| formula | functional | remark | result |
|---|---|---|---|
| non-crystalline 88.3SiO2–8.4P2O5–3.4Al2O3 (mol%) | r²SCAN+rVV10 | a learned potential made the glass; the cells have voids; this method failed its lab check; its conductivities tend to be low | thermal conductivity at 100 K from Allen-Feldman theory 0.448 W/mK; thermal conductivity at 150 K from Allen-Feldman theory 0.623 W/mK; thermal conductivity at 200 K from Allen-Feldman theory 0.745 W/mK; thermal conductivity at 250 K from Allen-Feldman theory 0.833 W/mK; thermal conductivity at 400 K from Allen-Feldman theory 0.990 W/mK; thermal conductivity at 500 K from Allen-Feldman theory 1.05 W/mK |
| non-crystalline P13S63Se24 | r²SCAN+rVV10 | a learned potential made the glass; this method failed its lab check; its conductivities tend to be low | thermal conductivity at 100 K from Allen-Feldman theory 0.124 W/mK; thermal conductivity at 150 K from Allen-Feldman theory 0.132 W/mK; thermal conductivity at 200 K from Allen-Feldman theory 0.136 W/mK; thermal conductivity at 250 K from Allen-Feldman theory 0.138 W/mK; thermal conductivity at 400 K from Allen-Feldman theory 0.140 W/mK; thermal conductivity at 500 K from Allen-Feldman theory 0.141 W/mK |
| non-crystalline AlO0.704N0.531 | r²SCAN+rVV10 | a learned potential made the glass; this method failed its lab check; its conductivities tend to be low | thermal conductivity at 100 K from Allen-Feldman theory 0.583 W/mK; thermal conductivity at 150 K from Allen-Feldman theory 0.956 W/mK; thermal conductivity at 200 K from Allen-Feldman theory 1.24 W/mK; thermal conductivity at 250 K from Allen-Feldman theory 1.45 W/mK; thermal conductivity at 400 K from Allen-Feldman theory 1.80 W/mK; thermal conductivity at 500 K from Allen-Feldman theory 1.91 W/mK |
| non-crystalline Ge43Se40S17 | r²SCAN+rVV10 | a learned potential made the glass; this method failed its lab check; its conductivities tend to be low | thermal conductivity at 600 K from Allen-Feldman theory 0.198 W/mK |
| non-crystalline 55.1HfO2–36.8SrO–8.1La2O3 (mol%) | r²SCAN+rVV10 | a learned potential made the glass; this method failed its lab check; its conductivities tend to be low | thermal conductivity at 100 K from Allen-Feldman theory 0.384 W/mK; thermal conductivity at 150 K from Allen-Feldman theory 0.502 W/mK; thermal conductivity at 200 K from Allen-Feldman theory 0.583 W/mK; thermal conductivity at 250 K from Allen-Feldman theory 0.639 W/mK; thermal conductivity at 400 K from Allen-Feldman theory 0.723 W/mK; thermal conductivity at 500 K from Allen-Feldman theory 0.748 W/mK |
| non-crystalline 85Ta2O5–15La2O3 (mol%) | r²SCAN+rVV10 | a learned potential made the glass; this method failed its lab check; its conductivities tend to be low | thermal conductivity at 100 K from Allen-Feldman theory 0.349 W/mK; thermal conductivity at 150 K from Allen-Feldman theory 0.460 W/mK; thermal conductivity at 200 K from Allen-Feldman theory 0.540 W/mK; thermal conductivity at 250 K from Allen-Feldman theory 0.599 W/mK; thermal conductivity at 400 K from Allen-Feldman theory 0.701 W/mK; thermal conductivity at 500 K from Allen-Feldman theory 0.735 W/mK |
| non-crystalline 68.4TiO2–31.6La2O3 (mol%) | r²SCAN+rVV10 | a learned potential made the glass; this method failed its lab check; its conductivities tend to be low | thermal conductivity at 100 K from Allen-Feldman theory 0.419 W/mK; thermal conductivity at 150 K from Allen-Feldman theory 0.576 W/mK; thermal conductivity at 200 K from Allen-Feldman theory 0.690 W/mK; thermal conductivity at 250 K from Allen-Feldman theory 0.771 W/mK; thermal conductivity at 400 K from Allen-Feldman theory 0.901 W/mK; thermal conductivity at 500 K from Allen-Feldman theory 0.942 W/mK |
| non-crystalline 45Bi2O3–21.7La2O3–33.3HfO2 (mol%) | r²SCAN+rVV10 | a learned potential made the glass; this method failed its lab check; its conductivities tend to be low | thermal conductivity at 100 K from Allen-Feldman theory 0.305 W/mK; thermal conductivity at 150 K from Allen-Feldman theory 0.404 W/mK; thermal conductivity at 200 K from Allen-Feldman theory 0.476 W/mK; thermal conductivity at 250 K from Allen-Feldman theory 0.524 W/mK; thermal conductivity at 400 K from Allen-Feldman theory 0.596 W/mK; thermal conductivity at 500 K from Allen-Feldman theory 0.617 W/mK |
| non-crystalline Ge35As30S35 | r²SCAN+rVV10 | a learned potential made the glass; this method failed its lab check; its conductivities tend to be low | thermal conductivity at 600 K from Allen-Feldman theory 0.231 W/mK |
| non-crystalline Ge28Te62Se10 | r²SCAN+rVV10 | a learned potential made the glass; this method failed its lab check; its conductivities tend to be low | thermal conductivity at 100 K from Allen-Feldman theory 0.122 W/mK; thermal conductivity at 150 K from Allen-Feldman theory 0.127 W/mK; thermal conductivity at 200 K from Allen-Feldman theory 0.128 W/mK; thermal conductivity at 250 K from Allen-Feldman theory 0.129 W/mK; thermal conductivity at 400 K from Allen-Feldman theory 0.130 W/mK; thermal conductivity at 500 K from Allen-Feldman theory 0.130 W/mK |
| amorphous Zn77W14Ga9 oxide | r²SCAN+rVV10 | a learned potential made the glass; this method failed its lab check; its conductivities tend to be low | thermal conductivity at 600 K from Allen-Feldman theory 0.753 W/mK |
| non-crystalline 35.1Ta2O5–25.7BaO–23TiO2–16.2WO3 (mol%) | r²SCAN+rVV10 | a learned potential made the glass; this method failed its lab check; its conductivities tend to be low | thermal conductivity at 100 K from Allen-Feldman theory 0.310 W/mK; thermal conductivity at 150 K from Allen-Feldman theory 0.408 W/mK; thermal conductivity at 200 K from Allen-Feldman theory 0.480 W/mK; thermal conductivity at 250 K from Allen-Feldman theory 0.534 W/mK; thermal conductivity at 400 K from Allen-Feldman theory 0.627 W/mK; thermal conductivity at 500 K from Allen-Feldman theory 0.658 W/mK |
| non-crystalline 75SiO2–25Y2O3 (mol%) | r²SCAN+rVV10 | a learned potential made the glass; this method failed its lab check; its conductivities tend to be low | thermal conductivity at 100 K from Allen-Feldman theory 0.396 W/mK; thermal conductivity at 150 K from Allen-Feldman theory 0.530 W/mK; thermal conductivity at 200 K from Allen-Feldman theory 0.619 W/mK; thermal conductivity at 250 K from Allen-Feldman theory 0.683 W/mK; thermal conductivity at 400 K from Allen-Feldman theory 0.794 W/mK; thermal conductivity at 500 K from Allen-Feldman theory 0.833 W/mK |
| non-crystalline As33Sb26Se41 | r²SCAN+rVV10 | a learned potential made the glass; this method failed its lab check; its conductivities tend to be low | thermal conductivity at 600 K from Allen-Feldman theory 0.157 W/mK |
| non-crystalline 90.5In2O3–9.5GeO2 (mol%) | r²SCAN+rVV10 | a learned potential made the glass; this method failed its lab check; its conductivities tend to be low | thermal conductivity at 100 K from Allen-Feldman theory 0.449 W/mK; thermal conductivity at 150 K from Allen-Feldman theory 0.587 W/mK; thermal conductivity at 200 K from Allen-Feldman theory 0.683 W/mK; thermal conductivity at 250 K from Allen-Feldman theory 0.748 W/mK; thermal conductivity at 400 K from Allen-Feldman theory 0.846 W/mK; thermal conductivity at 500 K from Allen-Feldman theory 0.874 W/mK |
| non-crystalline 80.4HfO2–13.8TiO2–5.8La2O3 (mol%) | r²SCAN+rVV10 | a learned potential made the glass; this method failed its lab check; its conductivities tend to be low | thermal conductivity at 600 K from Allen-Feldman theory 0.989 W/mK |